Calculated properties

Calculations on 2H-CrS2 with r2SCAN+rVV10 yield a lattice parameter along the a axis of 3.035 Å and a unit-cell parameter c of 12.33 Å.

With r²SCAN, we obtain for B4W (space group No. 194) a lattice parameter along the a axis of 2.950 Å and a unit-cell parameter c of 10.95 Å.

With r²SCAN, we obtain for Cd2Mg2S5Zn (space group No. 8) a lattice parameter along the a axis of 13.34 Å, a cell length b of 4.015 Å, a unit-cell parameter c of 9.869 Å and a cell angle beta (conventional cell) of 119.4 deg.

Calculations on Ag3SSe3Ta (space group No. 160) with HSE06 yield a lattice parameter along the a axis of 8.748 Å and a unit-cell parameter c of 11.09 Å.

With r²SCAN, we obtain for Lu3MgRh3Zn2 (space group No. 38) a lattice parameter along the a axis of 3.845 Å, a cell length b of 12.26 Å, a unit-cell parameter c of 7.056 Å, a mass density of 9.872 g/cm3, a ⟨dNN⟩ of 2.687 Å and an average distance d_avg from Zn to the 12 nearest atoms of 2.948 Å.

Calculations on a Bi-for-Sn substitution (Bi_Sn) in NbS6SnTi (space group No. 8) (16.7% Bi) with r2SCAN+D3(BJ) yield a lattice parameter along the a axis of 13.14 Å, a cell length b of 3.498 Å, a unit-cell parameter c of 8.470 Å, a ⟨dNN⟩ (dopant site, 6-fold coordination) of 2.691 Å and a change in cell volume per atom of 1.019 %.

Calculations on an Ir-for-Hf substitution (Ir_Hf) in CdI2-type HfTe2 (1 in 9) with r2SCAN+rVV10 yield a lattice parameter along the a axis of 3.928 Å, a unit-cell parameter c of 6.797 Å, a ⟨dNN⟩ (dopant site, 6-fold coordination) of 2.737 Å and a change in cell volume per atom of -1.796 %.

With HSE06, we obtain for a Sr-for-Ba substitution (Sr_Ba) in Al2Ba2CaP4 (space group No. 12) (8.33% Sr) a lattice parameter along the a axis of 15.62 Å, a cell length b of 4.016 Å, a unit-cell parameter c of 7.577 Å, a ⟨dNN⟩ (dopant site, 14-fold coordination) of 3.571 Å and a change in cell volume per atom of -0.512 %.

With r²SCAN, we obtain for ilmenite NiO3Ti a lattice parameter along the a axis of 5.030 Å and a unit-cell parameter c of 13.73 Å. Measurements on it find a = 5.044, c = 13.819 Å (ilmenite).

With PBEsol, we obtain for Al5NiPt3 (space group No. 156) a lattice parameter along the a axis of 4.141 Å and a unit-cell parameter c of 10.07 Å.

Calculations on Cd6SSe2Te3 (space group No. 25) with r²SCAN yield a lattice parameter along the a axis of 4.465 Å, a cell length b of 13.41 Å and a unit-cell parameter c of 6.271 Å.

Calculations on a Sb-for-In substitution (Sb_In) in delafossite AgInO2 (space group No. 166) (14.3% Sb) with r²SCAN yield a lattice parameter along the a axis of 3.304 Å, a unit-cell parameter c of 19.09 Å, a ⟨dNN⟩ (dopant site, 6-fold coordination) of 2.181 Å and a change in cell volume per atom of 1.930 %.